DFT results

Q: What does BEEF-vdW on rescaled rev-vdW-DF2 geometries give for O out-diffusion at the W(110) surface (least strongly bound atom of the O adlayer (5.3 nm⁻², 3 per cell), from its lowest-energy site within 2.15 Å below the surface to its lowest-energy adsorption site, other adatoms remaining on the surface) (remark: not checked against measurements; metastable, as a structure with another adatom moved lies lower; the saddle leads to a state with another adatom moved; not the effective barrier, as the route passes a lower minimum that would trap the atom)?
A: The energy of the saddle point relative to the starting site, without zero-point energy is 0.03 eV.

Q: What does RPBE on rescaled rev-vdW-DF2 geometries give for outward diffusion of O at the TiN(100) surface (weakest-bound of 4 O adatoms per supercell (5.6 atoms/nm²), from its preferred site 2.15 to 4.3 Å below the surface to its preferred subsurface site in the top 2.15 Å, others still adsorbed) (remark: not checked against measurements; metastable, as a structure with a displaced host atom lies over 1 eV lower; the saddle leads to a state with a displaced host atom; not the effective barrier, as the route passes a lower minimum that would trap the atom)?
A: The energy of the saddle point relative to the starting site, without zero-point energy is 1.13 eV.

Q: What does r2SCAN+rVV10 on rescaled rev-vdW-DF2 geometries give for P diffusion into the Si-terminated PtSi(011) surface (lattice parameters ordered b < a < c, 1.3 atoms nm⁻² P, P moving from its lowest-energy site at 0–2.37 Å depth to its lowest-energy site at 2.37–4.73 Å depth) (remark: not checked against measurements; metastable, as a structure with a displaced host atom lies over 1 eV lower; the saddle leads to a state with a displaced host atom; not the effective barrier, as the route passes a lower minimum that would trap the atom)?
A: The energy of the saddle point relative to the starting site, without zero-point energy is 2.01 eV.

Q: What does r2SCAN+rVV10 on rescaled rev-vdW-DF2 geometries give for outward diffusion of N at the Si/Ti-terminated C54-TiSi2(131) surface (axes a < b < c, 1.4 N atoms/nm², from its most stable site 2.15 to 4.3 Å deep to that up to 2.15 Å deep) (remark: not checked against measurements; not the effective barrier, as the route passes a lower minimum that would trap the atom)?
A: The energy of the saddle point relative to the starting site, without zero-point energy is 0.83 eV.

Task: estimate the rev-vdW-DF2 result for inward diffusion of S at the Si-terminated MnP-type RhSi(011) surface (lattice parameters ordered b < a < c, 1.3 atoms nm⁻² S, S moving from its lowest-energy site at 0–2.15 Å depth to its lowest-energy site at 2.15–4.3 Å depth) (remark: not checked against measurements; metastable, as a structure with a displaced host atom lies over 1 eV lower; a whole plane shifted sideways, so it may depend on the slab's size; a lower route may have been missed; the saddle leads to a state with a displaced host atom; not the effective barrier, as the route passes a lower minimum that would trap the atom).
Answer: energy of the saddle point relative to the starting site, without zero-point energy 1.84 eV

Task: estimate the RPBE on rescaled rev-vdW-DF2 geometries result for outward diffusion of O at the N-terminated ε-TaN(10-11) surface (1.2 O atoms/nm², from its most stable site 2.15 to 4.3 Å deep to that up to 2.15 Å deep) (remark: not checked against measurements; the saddle leads to a state with a displaced host atom; not the effective barrier, as the route passes a lower minimum that would trap the atom).
Answer: energy of the saddle point relative to the starting site, without zero-point energy 0.99 eV